(1 0 0) tetragonal CrLiKO4 surface in I-4, 5.5 Å film | HSE12s | computed band gap 4.87 eV
full-Heusler BiAuSr2 | HSE06 | computed band gap 0.64 eV
(1 0 1) tetragonal RhTi5Sb2 surface in I4/mcm, 6.9 Å film | PBEsol | computed band gap 0.00 eV
SnNi2LaP, thin film exposing the (100) face, about 11 Å thick (on the ordered crystal's own axes) | PBEsol | computed band gap 0.00 eV
CaAuBiSe3 in P21/m, (001) surface, 9.5 Å film | HSE06 | computed band gap 1.22 eV
SrPt2GaGe in P4/nmm, (100) surface, 8.6 Å film | HSE06 | computed band gap 0.00 eV
(0 0 1) marcasite-type RuN2 surface, 6.7 Å film | optPBE-vdW | computed band gap 0.00 eV
orthorhombic Pt2MoSiGe2 in Pmc21 | HISS | computed band gap 0.00 eV